Calculations on Ta2NbSe2Te4 in Cm with PBE+D3(BJ) yield a lattice parameter along the a axis of 14.16 Å, a b lattice parameter of 3.530 Å and a lattice parameter c of 9.012 Å. Calculations on the (0001) Mg3Cd surface in No. 194 (10.2 Å film) with PBE yield a ⟨dNN⟩ of 3.138 Å, a film thickness measured between the outermost atomic centers of 7.927 Å and a separation of the closest pair of atoms of 3.131 Å. Calculations on the (001) monoclinic CuF2 surface in No. 14 (4.7 Å film) with PBE yield an electron work function of 7.4 eV. With PBEsol, we obtain for a substitutional silver impurity at the palladium site in MnP-type PdSi in No. 62 (1 in 16) a lattice parameter along the a axis of 5.592 Å, a b lattice parameter of 3.424 Å, a lattice parameter c of 6.121 Å, an average distance from the dopant site to its 10 nearest neighbors of 2.695 Å and a volume change per atom of 0.776 %. With PET-OMAD-S (machine-learned potential), we obtain for a substitutional zirconium impurity at the hafnium site in HfAl3 in No. 12 (1 in 8) a ΔE_sub of -0.4 eV. With PBE, we obtain for the (11-20) surface of Si2GeSn in R3m (8.2 Å film, hydrogen-capped) an E_vac − E_CBM of 3.4 eV. Calculations on a neutral germanium interstitial in Sn2GeSiO8 in No. 5 (24-atom cell, from the pure elements) with LDA (remark: doubtful: it includes the strain energy of another functional's geometry) yield a defect formation energy of 0.4 eV. With PET-OMat-S+D3(BJ) (machine-learned potential), we obtain for AsSbSe2Te in No. 160 an E_f of -0.1 eV per atom. Calculations on NbCr2Ga in No. 40 with PBEsol yield an average volume per atom of 13 Å^3/atom. With PBE0@PBE, we obtain for the (110) β-Ga2O3 surface (6.0 Å film) (remark: doubtful: the cells may differ in a second way, such as a distortion that only some of them made, so their differences needn't come from the stated change) a VBM depth below vacuum of 9.0 eV. With r2SCAN, we obtain for the (11-20) AgAuCuSn surface in No. 156 (6.3 Å film) a theoretical band gap Eg of 0.0 eV. With LDA, we obtain for NbCo2Ni in P4/mmm an electronic density of states near the Fermi level (within about 0.4 eV) of 0.820 states/eV per atom and a largest local spin magnetic moment μ_spin of 0.332 μB.